First-principles data

| compound | case | functional | remark | result |
|---|---|---|---|---|
| an O vacancy near the interface of Si4O5N2 on Si(001) | 4.7 Å into the amorphous Si4O5N2 from interface 1, total charge 0, reaction: among the atoms of Si-Si + H2O, a step that breaks O-H and forms Si-H | r2SCAN+rVV10 | one path at one site in one model; may include a change elsewhere in the stack; not checked against measurements | E_IS relative to neutral site + H₂O(g) -0.26 eV; final-state energy on the reaction path, measured from the unreacted neutral site and isolated H₂O -3.55 eV |
| Ta(N(CH₃)₂)3* → Ta(N(CH₃)₂)2* + N(CH₃)₂* on the Si-terminated TaSi₂(10-12) surface | - | rev-vdW-DF2 | this method puts whole depositions too far uphill | reaction energy for separately adsorbed reactants and products -0.36 eV |